| crystal | system | functional | remark | result |
|---|---|---|---|---|
| aqueous-phase deprotonation [Cr(NH3)4(H2O)2]³⁺ → [Cr(NH3)4(OH)(H2O)]²⁺ + H⁺ | - | ωB97M-V/SMD//B3LYP-D4 with no outer waters and a literature proton hydration energy | this method missed its lab check; the method's mean absolute error on like measurements is 4.1 log units | pKa at 25 °C -1.2; standard Gibbs energy of reaction at 25 °C -6.6 kJ/mol |
| acid dissociation [Y(HO2)2(H2O)5]⁺(aq) ⇌ [Y(HO2)2(OH)(H2O)3](aq) + H2O + H⁺(aq) | ligand, in any protonation state: peroxide | r2SCAN-D4/SMD//B3LYP-D4 with no outer waters and a literature proton hydration energy | the same calculation in ωB97M-V/SMD missed its lab check; the method's mean absolute error on like measurements is 4.0 log units | pKa at 25 °C 10.6 |
| solution-phase equilibrium [Ni(C5H7O2)(H2O)4]⁺ ⇄ [Ni(C5H7O2)(OH)(H2O)3] + H⁺ (solvent: water) | ligand, in any protonation state: acetylacetonate | r2SCAN-D4/SMD//B3LYP-D4 with 12 explicit outer waters | the same calculation in ωB97M-V/SMD missed its lab check; the method's mean absolute error on like measurements is 2.6 log units | pKa at 25 °C 4.7 |
| the aqueous equilibrium C2H3O3⁻ ⇌ C2H2O3²⁻ + H⁺ | ligand, in any protonation state: glycolate | r2SCAN-D4/SMD//B3LYP-D4 with 12 explicit outer waters | the method's mean absolute error on like measurements is 2.0 log units | pKa at 25 °C 12.3 |
| the aqueous equilibrium [Ga(C2H7NO)(H2O)4]³⁺ ⇌ [Ga(C2H7NO)(OH)(H2O)3]²⁺ + H⁺ | ligand, in any protonation state: ethanolamine | LC-ωPBE-D3(BJ)/SMD//B3LYP-D4 with no outer waters and a literature proton hydration energy | the same calculation in ωB97M-V/SMD missed its lab check; the method's mean absolute error on like measurements is 4.1 log units | pKa at 25 °C -1.3 |
| aqueous-phase deprotonation reaction [Fe(CH3N5)(OH)(H2O)4]²⁺ → [Fe(CH3N5)(OH)2(H2O)3]⁺ + H⁺ | ligand, in any protonation state: 5-aminotetrazolate | PBE0-D3(BJ)/SMD//B3LYP-D4 with 12 explicit outer waters | the same calculation in ωB97M-V/SMD missed its lab check; the method's mean absolute error on like measurements is 2.2 log units | pKa at 25 °C 3.4 |
| aqueous-phase deprotonation reaction [Zn(C6H5N3)(H2O)5]²⁺ → [Zn(C6H4N3)(H2O)5]⁺ + H⁺ | ligand, in any protonation state: benzotriazole | LC-ωPBE-D3(BJ)/SMD//B3LYP-D4 with no outer waters and a literature proton hydration energy | the same calculation in ωB97M-V/SMD missed its lab check; the method's mean absolute error on like measurements is 4.1 log units | pKa at 25 °C 7.6 |
| aqueous-phase deprotonation [Mn(HO2)(H2O)5]²⁺ → [Mn(O2)(H2O)4]⁺ + H⁺ + H2O | ligand, in any protonation state: peroxide | ωB97M-V/C-PCM//B3LYP-D4 with no outer waters and a literature proton hydration energy | the same calculation in ωB97M-V/SMD missed its lab check; spin-contaminated | pKa at 25 °C -8.8 |
| the aqueous equilibrium C6H9N3O2 ⇌ C6H8N3O2⁻ + H⁺ | ligand, in any protonation state: L-histidinate | r2SCAN-D4/SMD//B3LYP-D4 with 12 explicit outer waters | the method's mean absolute error on like measurements is 2.0 log units | pKa at 25 °C 8.4 |
| the aqueous equilibrium [Si(C6H4O2)(OH)3]⁻ ⇌ [SiO(C6H4O2)(OH)2]²⁻ + H⁺ | ligand, in any protonation state: catecholate | ωB97M-V/SMD//B3LYP-D4 with 12 explicit outer waters plus a DLPNO-CCSD(T) correction found without them | the same calculation in ωB97M-V/SMD missed its lab check; the method's mean absolute error on like measurements is 1.9 log units | pKa at 25 °C 13.1 |
| aqueous-phase deprotonation [Fe(C3H3O4)(H2O)5]²⁺ → [Fe(C3H2O4)(H2O)4]⁺ + H⁺ + H2O | ligand, in any protonation state: malonate | LC-ωPBE-D3(BJ)/SMD//B3LYP-D4 with no outer waters and a literature proton hydration energy | the same calculation in ωB97M-V/SMD missed its lab check; the method's mean absolute error on like measurements is 4.1 log units | pKa at 25 °C -5.3 |
| acid dissociation [PdCl3(H2O)]⁻ ⇌ [PdCl3(OH)]²⁻ + H⁺ in aqueous solution | - | PBE0-D3(BJ)/SMD//B3LYP-D4 with 12 explicit outer waters | the same calculation in ωB97M-V/SMD missed its lab check; the method's mean absolute error on like measurements is 2.2 log units | pKa at 25 °C 7.4 |
| conversion of [MoO2(O2)(H2O)2] to [MoO2(O2)(OH)]⁻ in water by H⁺ dissociation coupled with H2O elimination | ligand, in any protonation state: peroxide | r2SCAN-D4/SMD//B3LYP-D4 with no outer waters and a literature proton hydration energy | the same calculation in ωB97M-V/SMD missed its lab check; the method's mean absolute error on like measurements is 4.0 log units | pKa at 25 °C -3.8 |
| the aqueous equilibrium [Cu(SO4)(H2O)3]⁻ ⇌ [Cu(SO4)(OH)]²⁻ + 2 H2O + H⁺ | ligand, in any protonation state: sulfate | LC-ωPBE-D3(BJ)/SMD//B3LYP-D4 with no outer waters and a literature proton hydration energy | the same calculation in ωB97M-V/SMD missed its lab check; the method's mean absolute error on like measurements is 4.1 log units | pKa at 25 °C 7.9 |
| the aqueous equilibrium [Zr(C2H3O2)(OH)3(H2O)2] ⇌ [Zr(C2H3O2)(OH)4(H2O)]⁻ + H⁺ | ligand, in any protonation state: acetate | ωB97M-V/SMD//B3LYP-D4 with no outer waters and a literature proton hydration energy | this method missed its lab check; the method's mean absolute error on like measurements is 4.1 log units | pKa at 25 °C 6.3; standard Gibbs energy of reaction at 25 °C 36.0 kJ/mol |
| acid dissociation [Ir(OH)5(H2O)]⁻ ⇌ [Ir(OH)6]²⁻ + H⁺ in aqueous solution | - | ωB97M-V/SMD//B3LYP-D4 with no outer waters and a literature proton hydration energy | this method missed its lab check; the method's mean absolute error on like measurements is 4.1 log units | pKa at 25 °C 10.0; standard Gibbs energy of reaction at 25 °C 56.9 kJ/mol |
| ionization of [Cu(SO4)(H2O)5] in water to its conjugate base [Cu(SO4)(OH)(H2O)4]⁻ and H⁺ | ligand, in any protonation state: sulfate | PBE0-D3(BJ)/SMD//B3LYP-D4 with 12 explicit outer waters | the same calculation in ωB97M-V/SMD missed its lab check; the method's mean absolute error on like measurements is 2.2 log units | pKa at 25 °C 5.4 |
| aqueous-phase deprotonation [Fe(C6H5N3)(H2O)5]³⁺ → [Fe(C6H5N3)(OH)(H2O)4]²⁺ + H⁺ | ligand, in any protonation state: benzotriazole | ωB97M-V/SMD//B3LYP-D4 with 12 explicit outer waters | this method missed its lab check; the method's mean absolute error on like measurements is 1.6 log units; a structure keeps a stray imaginary mode | pKa at 25 °C 1.6; standard Gibbs energy of reaction at 25 °C 9.1 kJ/mol |
| ionization of [Sb(C2H4NO2)(OH)2(H2O)] in water to its conjugate base [Sb(C2H4NO2)(OH)3]⁻ and H⁺ | ligand, in any protonation state: glycinate | r2SCAN-D4/SMD//B3LYP-D4 with 12 explicit outer waters | the same calculation in ωB97M-V/SMD missed its lab check; the method's mean absolute error on like measurements is 2.6 log units; a species may have a lower form | pKa at 25 °C 5.9 |
| acid dissociation [YCl2(H2O)6]⁺(aq) ⇌ [YCl2(OH)(H2O)4](aq) + H2O + H⁺(aq) | - | ωB97M-V/C-PCM//B3LYP-D4 with no outer waters and a literature proton hydration energy | the same calculation in ωB97M-V/SMD missed its lab check | pKa at 25 °C 6.5 |
| ionization of [MoO(OH)3(H2O)] in water to its conjugate base [MoO(OH)4]⁻ and H⁺ | - | ωB97M-V/C-PCM//B3LYP-D4 with no outer waters and a literature proton hydration energy | the same calculation in ωB97M-V/SMD missed its lab check | pKa at 25 °C 0.9 |
| ionization of [TiCl3(OH)(H2O)2] in water to its conjugate base [TiOCl3(H2O)2]⁻ and H⁺ | - | DLPNO-CCSD(T)/CBS//B3LYP-D4 plus ωB97M-V/SMD solvation with no outer waters and a literature proton hydration energy | the same calculation in ωB97M-V/SMD missed its lab check; the method's mean absolute error on like measurements is 4.4 log units | pKa at 25 °C -7.2 |
| conversion of [Ce(SO4)2(H2O)5] to [Ce(SO4)2(OH)(H2O)3]⁻ in water by H⁺ dissociation coupled with H2O elimination | ligand, in any protonation state: sulfate | LC-ωPBE-D3(BJ)/SMD//B3LYP-D4 with no outer waters and a literature proton hydration energy | the same calculation in ωB97M-V/SMD missed its lab check; the method's mean absolute error on like measurements is 4.1 log units | pKa at 25 °C -2.1 |
| acid dissociation [VO(O2)(OH)2]⁻ ⇌ [VO2(O2)(OH)]²⁻ + H⁺ in aqueous solution | ligand, in any protonation state: peroxide | PBE0-D3(BJ)/SMD//B3LYP-D4 with 12 explicit outer waters | the same calculation in ωB97M-V/SMD missed its lab check; the method's mean absolute error on like measurements is 2.2 log units | pKa at 25 °C 6.1 |
| solution-phase equilibrium [Ni(C2H3O2)(H2O)5]⁺ ⇄ [Ni(C2H3O2)(OH)(H2O)4] + H⁺ (solvent: water) | ligand, in any protonation state: acetate | r2SCAN-D4/SMD//B3LYP-D4 with 12 explicit outer waters | the same calculation in ωB97M-V/SMD missed its lab check; the method's mean absolute error on like measurements is 2.6 log units | pKa at 25 °C 5.6 |
| solution-phase equilibrium [Co(C2H3O2)(H2O)5]⁺ ⇄ [Co(C2H3O2)(OH)(H2O)4] + H⁺ (solvent: water) | ligand, in any protonation state: acetate | PBE0-D3(BJ)/SMD//B3LYP-D4 with 12 explicit outer waters | the same calculation in ωB97M-V/SMD missed its lab check; the method's mean absolute error on like measurements is 2.2 log units | pKa at 25 °C 6.6 |
| aqueous equilibrium [Bi(C3H4N2)(H2O)7]³⁺ ⇌ [Bi(C3H4N2)(OH)(H2O)5]²⁺ + H2O + H⁺ | ligand, in any protonation state: imidazole | PBE0-D3(BJ)/SMD//B3LYP-D4 with 12 explicit outer waters | the same calculation in ωB97M-V/SMD missed its lab check; the method's mean absolute error on like measurements is 2.2 log units | pKa at 25 °C -0.9 |
| ionization of [MoO2(C2H4NO2)(OH)(H2O)] in water to its conjugate base [MoO3(C2H4NO2)(H2O)]⁻ and H⁺ | ligand, in any protonation state: glycinate | LC-ωPBE-D3(BJ)/SMD//B3LYP-D4 with no outer waters and a literature proton hydration energy | the same calculation in ωB97M-V/SMD missed its lab check; the method's mean absolute error on like measurements is 4.1 log units | pKa at 25 °C 5.3 |
| aqueous-phase deprotonation [Ba(H2O)9]²⁺ → [Ba(OH)(H2O)7]⁺ + H⁺ + H2O | - | PBE0-D3(BJ)/SMD//B3LYP-D4 with 12 explicit outer waters | the same calculation in ωB97M-V/SMD missed its lab check; the method's mean absolute error on like measurements is 2.2 log units | pKa at 25 °C 11.3 |
| the aqueous equilibrium [Mo(OH)2(H2O)4]⁺ ⇌ [Mo(OH)3(H2O)3] + H⁺ | - | ωB97M-V/SMD//B3LYP-D4 with no outer waters and a literature proton hydration energy | this method missed its lab check; the method's mean absolute error on like measurements is 4.1 log units | pKa at 25 °C 7.4; standard Gibbs energy of reaction at 25 °C 42.4 kJ/mol |
| acid dissociation [WO2(C6H4O2)(OH)(H2O)]⁻ ⇌ [WO3(C6H4O2)(H2O)]²⁻ + H⁺ in aqueous solution | ligand, in any protonation state: catecholate | PBE0-D3(BJ)/SMD//B3LYP-D4 with 12 explicit outer waters | the same calculation in ωB97M-V/SMD missed its lab check; the method's mean absolute error on like measurements is 2.2 log units | pKa at 25 °C 5.5 |
| ionization of [ZrCl2(OH)2(H2O)2] in water to its conjugate base [ZrCl2(OH)3(H2O)]⁻ and H⁺ | - | ωB97M-V/C-PCM//B3LYP-D4 with no outer waters and a literature proton hydration energy | the same calculation in ωB97M-V/SMD missed its lab check | pKa at 25 °C 1.7 |